Simulation summary

Crystal	Case	Theory	Remark	Result
substitutional N at the O site in a-InGaZnO with In:Ga:Zn = 10:1:1	O site originally coordinated by Ga (1.84 Å) and two In (2.04 and 2.14 Å)	HISS	a learned potential made the glass; not checked against measurements, and a related check on crystals missed; a single hole may be bound too weakly; one site in one model	effective electron correlation energy (U) 0.14 eV
BH(OH)₂(g) dissociating to BH(OH)(g) and OH(g)	-	B2GP-PLYP-D3(BJ)//ωB97X-D3(BJ)	not checked against measurements	BDE at 0 K 6.31 eV
amorphous indium gallium zinc oxide with an atomic ratio of In:Ga:Zn = 2:1:1	18 Ga atoms, defect-free quenched configuration #2	DFT (r2SCAN)	such values missed their lab check; a learned potential made the glass	⁷¹Ga C_Q magnitude averaged over all sites 15.7 MHz; site-averaged magnitude of the ⁷¹Ga NMR quadrupolar coupling C_Q (12 sites with 4 O in the first coordination shell) 17.1 MHz; site-averaged magnitude of the ⁷¹Ga NMR quadrupolar coupling C_Q (6 sites with 5 O in the first coordination shell) 13.0 MHz
dissociation of adsorbed Ru(C₂H₅) into Ru* and C₂H₅* on Ru(0001)	-	r2SCAN+rVV10//rev-vdW-DF2	this method puts whole depositions too far uphill	ΔE_rxn (species adsorbed separately) 0.07 eV
(110) surface of GaAs with one OH group bonded to each outermost gallium and one hydrogen atom to each outermost arsenic	band of the bend of AsH bonded to three Ga (12 modes per cell), cell covering 1.4 square nanometres	rev-vdW-DF2	-	intensity-weighted centroid of the harmonic frequencies 520 1/cm
amorphous indium gallium oxide with an atomic In:Ga ratio of 1:5	In atom (neighbours O at 2.10, 2.14, 2.16, 2.16, 2.17 and 2.34 Å; nearest metal Ga at 2.95 Å; 4.62 Å from the defect) at an O vacancy (charge +1; the missing O was bonded to 3 Ga; nearest metals Ga at 1.5 Å, Ga at 2.4 Å, Ga at 2.7 Å, Ga at 2.8 Å and Ga at 3.1 Å)	HSE06 on r2SCAN geometries	not checked against measurements; a learned potential made the glass; it may ionize in a larger cell; this method's Ga and In couplings were 30 to 70% too small in two measured radicals; the isotropic part lacks core polarization; this form is never the stable one in HSE06	isotropic part of the ¹¹⁵In hyperfine tensor 317 MHz; ¹¹⁵In HFCC (smallest-magnitude principal component) 312 MHz; intermediate-magnitude principal value of the ¹¹⁵In hyperfine tensor 312 MHz; principal ¹¹⁵In hyperfine coupling constant of greatest magnitude 327 MHz
m-phase Hf₀.₅Zr₀.₅O₂ (P21/c) containing aluminum at 6.25% and tungsten at 3.12% of all cations	fully relaxed Zr₁₅Hf₁₄Al₂WO₆₄ supercell, one special quasi-random structure	hybrid DFT (HSE06)	not checked against measurements	theoretical energy band gap (counting any defect levels) 4.06 eV
gas-phase dissociative ionization e⁻ + SnCl4(SMe2) → SnCl4 + Me2S⁺ + 2 e⁻	-	B2GP-PLYP-D3(BJ)//ωB97X-D3(BJ)	not checked against measurements	minimum energy thermochemically required for the reaction at 0 K 9.08 eV